formula; space group; functional; result
K2CoCuH6; I4/mmm; DFT (r2SCAN); volume 11.0 Å³ per atom
BaZnO₂; P3₁21; DFT-PBE; mean electron mass 0.38 electron masses
KBiF4; P4/mmm; DFT (r2SCAN); calculated band gap 4.11 eV
Lu₃InO₆; Ia3̄; DFT (r2SCAN); energy of formation -3.34 eV per atom
MgPt₂Al₂; P3̄m1; DFT (r2SCAN); energy of formation -0.98 eV per atom
RbTlTi₂O₅; Cm; DFT (r2SCAN); "electronic permittivity 4.19; lowest optical vibration at Γ 38 cm⁻¹; highest vibration at Γ, with the longitudinal shift 896 cm⁻¹"
KSrTaO4; P4/nmm; DFT (r2SCAN); net moment 0.00 μB per atom
RbBr2F; P4/mmm; DFT (r2SCAN); volume 29.8 Å³ per atom
SrOsH8; Ccce; r2SCAN+rVV10; "density 5.18 g/cm³; energy above competing phases -41 meV/atom; cohesive energy 3.26 eV/atom"
Bi4Re2O13; Pc; r2SCAN+rVV10; static permittivity 13.2
CaTi₂N₃; Immm; DFT (r2SCAN); "density 4.16 g/cm³; energy above competing phases 28 meV/atom; cohesive energy 6.01 eV/atom; states at Fermi level 0.42 per eV per atom"
Sr₃As₁₁P₃; P2₁; hybrid DFT (HSE06); calculated band gap 1.81 eV
LiBO2; Pca21; DFT (r2SCAN); "electronic permittivity 2.59; lowest optical vibration at Γ 118 cm⁻¹; highest vibration at Γ, with the longitudinal shift 1608 cm⁻¹"
PdCu2Zn; P4/mmm; DFT-PBEsol; "phonon-limited resistivity at 300 K along the best direction 3.31 μΩ cm; ratio of the highest to the lowest resistivity by direction 2.18; phonon-limited resistivity at 77 K by Ziman's formula 0.67 μΩ cm; rise of the phonon-limited resistivity with temperature at 300 K 0.36 % per K; Drude lifetime of the electrons at 300 K 30.6 fs; plasma energy in PBEsol 6.30 eV"
IrBO3; R-3c; DFT (r2SCAN); volume 9.2 Å³ per atom
K₄SeS; R3̄m; DFT (r2SCAN); calculated band gap 2.58 eV
KScTe2; R-3m; DFT-PBEsol; volume 31.3 Å³ per atom
Rb₂Ba₂CeO₅; C2; DFT (r2SCAN); volume 20.3 Å³ per atom
tetragonal LiYO₂; I4₁/amd; DD-r2SCANH with spin-orbit coupling; excess of the least direct gap over the band gap by DD-r2SCANH 0.01 eV
Bi₂TeF₄; R3̄m; hybrid DFT (HSE06); calculated band gap 1.89 eV
ScTaN₂; I4₁/amd; DFT (r2SCAN); "density 9.80 g/cm³; cohesive energy 7.09 eV/atom; states at Fermi level 0.255 per eV per atom"
AuReO₄; C2/c; r2SCAN, averaged at 300 K; mean hole mass 2.98 mₑ
La₂Ir₃Be; R3̄m; DFT-PBE; energy of formation -0.61 eV per atom
CsRbCl₂F₂; I4mm; r2SCAN+rVV10; energy of formation -2.06 eV per atom